Computed values

Calculations on Cr incorporated on the Al sublattice in luzonite AlGa3As4 (ordered alloy) with r²SCAN yield a r_min(Cr–As), charge state q = +1 of 2.42 Å, a distance of the Cr atom from the lattice site, charge +1 of 0.01 Å, a r_min(Cr–As), charge state q = 0 of 2.44 Å, a distance of the Cr atom from the lattice site, charge 0 of 0.11 Å, a r_min(Cr–As), charge state q = -1 of 2.47 Å and a distance of the Cr atom from the lattice site, charge -1 of 0.00 Å.
Calculations on Al on Si's site next to Be on Si's site in 4H-SiC (P63mc) (4H polytype, charge -1, spin 1, on the hexagonal site of Si and the hexagonal site of Si, about C1 symmetry, nucleus: Si with 4 C at 1.86 to 1.90 Å, 1.86 Å from the atom with the most spin) with r²SCAN on HSE06 geometries (remark: the ground state is unsure; the isotropic part lacks core polarization) yield an isotropic ²⁹Si hyperfine parameter A_iso of 12.4 MHz and a ²⁹Si anisotropic hyperfine parameter b (with A∥ = a + 2b) of -0.57 MHz.
With rev-vdW-DF2, we obtain for Ta in place of one Co atom 1.9 Å below the ferromagnetic Co(0001) surface (remark: this method missed its lab check on pure metals) a substitution energy ΔE_sub (Ta source: solid Ta, Co sink: bulk ferromagnetic Co) of -0.05 eV and a segregation energy E_seg with respect to the same type of site at a depth of 4.0 Å (negative if this site is favoured) of -0.06 eV.
With r²SCAN, we obtain for a Ga atom (bonded to 4 O at 1.82 to 1.91 Å) in a-InGaO (In:Ga = 1:5) (defect-free, melt-quenched sample 4) (remark: such values missed their lab check; a learned potential made the glass; the sign means little, as η is near 1) a ⁷¹Ga C_Q of 22.8 MHz and an asymmetry η_Q of the quadrupole coupling tensor of 0.92.
Calculations on an ordered monolayer of the phosphonic acid C12H27O3P (R-PO(OH)2 → RPO3H* + H*, R = dodecyl, H* on a surface anion) on bare rutile GeO2(110) with r²SCAN+rVV10 on rev-vdW-DF2 geometries (remark: not checked against measurements; sensitive to the slab's thickness; a small difference, which magnifies errors) yield a reaction energy per additional molecule as coverage goes from 2.80 to 3.74 nm⁻² (negative if favourable) of -2.5 eV.
Calculations on S migration by the vacancy mechanism in beta-Ga2O3 (C2/m) (path: the lowest for long-range travel along one line, on O's site, paired with a vacancy of O, charge 0) with r²SCAN (remark: a rival form or path lies close; a doubtful electronic state; not checked against measurements) yield an activation energy for migration under hydrostatic strain, volume change -1.5% of 3.464 eV, an activation energy for migration under hydrostatic strain, volume change +1.5% of 3.269 eV, a migration barrier E_m (ε_biaxial = -2%, (001) plane) of 3.671 eV, a migration barrier E_m (ε_biaxial = +2%, (001) plane) of 2.985 eV, an E_m under [100] uniaxial stress at -1% strain of 3.368 eV and an E_m under [100] uniaxial stress at +1% strain of 3.369 eV.
Calculations on bilayer Ga2Te3 in the α-In2Se3 structure with oppositely polarized layers (tetrahedral sides inward, AcBbA BcCaB stacking) (registry given bottom first, anions in caps) with rev-vdW-DF2 (remark: not checked against measurements; rough, as the gap is nearly or fully closed; a layer's own planes slip at some shifts, so it may keep its form only by symmetry) yield a potential step ΔV (upper minus lower vacuum) of -13.1 mV, an in-plane rigid-layer mode frequency of 11.2 cm⁻¹, a rigid-layer compressional mode frequency of 18.7 cm⁻¹ and a site-averaged interlayer electrostatic potential difference φ_upper − φ_lower of -17.3 mV.
Calculations on the band of the bend of NH bonded to two Si (the lower in wavenumber of 2 such; one mode per cell) at the reacting site before the step N-H* + Hf(NMe2)4 → N-Hf(NMe2)3* + HNMe2 on Si3N4 (amorphous, surface NH2: 4.3 nm⁻², surface NH: 4.3 nm⁻²) (computational cell 1.2 nm² in area) with PBEsol (remark: such values missed their lab check in r2SCAN+rVV10; one small patch, and a learned potential made the glass) yield a harmonic vibrational wavenumber ν̃ of 1047 cm⁻¹.
With r²SCAN, we obtain for an ordered alloy with sulfur at a site fraction x = 1/8 on the phosphorus sublattice of indium phosphide (#216) (neutral In8P7S supercell, space group F-43m, uniaxial tension along [111], all other stress components relaxed) a stored elastic energy at 13.8% elongation of 114.8 meV/atom, a stored elastic energy at 14.4% elongation of 124.0 meV/atom, a stored elastic energy at 14.7% elongation of 128.6 meV/atom and a stored elastic energy at 15% elongation of 133.0 meV/atom.
With r²SCAN+rVV10, we obtain for the band of the O-H stretch of hydrogen-bonded OH bonded to two Hf (one mode per cell) at the reacting site after the step O-H* + O-MoO2Cl* → (O)2MoO2* + HCl (earlier: MoO2Cl2 binds at O-H and loses Cl as HCl) on hydroxylated monoclinic HfO2(001) (bridging OH density 7.6 nm⁻²) (computational cell 1.1 nm² in area) (remark: such values missed their lab check in r2SCAN+rVV10; the product may have lower forms; rough for a hydrogen-bonded group) a Morse estimate of the anharmonic vibrational wave number of 2679 cm⁻¹.
Calculations on wurtzite Al0.75Sc0.25N with O on 6.25% of the anion sites and compensating vacancies on 2.08% of the cation sites ((0001) film at -2% biaxial strain, one quasi-random Al35Sc12N45O3 cell, uniform polarization reversal through the layered hexagonal structure) with r²SCAN (remark: not checked against measurements) yield an activation barrier for ferroelectric switching of 433.5 meV per formula unit and an energy offset of the reversed-polarization state from the starting state, without dopant migration of 11.0 meV per formula unit.
With r²SCAN, we obtain for a Ga atom (bonded to 4 O; to 5 O without the defect; 3.03 Å from the defect) at an O vacancy holding one H (charge +1; as H on metal; the missing O was bonded to 1 In and 3 Ga; nearest metals Ga at 1.9 Å, Ga at 1.9 Å, Ga at 2.4 Å, In at 2.7 Å and Ga at 3.2 Å) in amorphous In-Ga oxide (In:Ga = 1:2) (remark: not checked against measurements; a learned potential made the glass; without the cell's charged background, about 0.2 eV higher per unit of positive charge; with the core hole its sign may differ) an initial-state Ga 1s core-level binding energy shift relative to the Ga average in the defect-free film of 0.20 eV and a Ga 1s BE shift (initial state only, same atom, defective minus pristine) of 0.13 eV.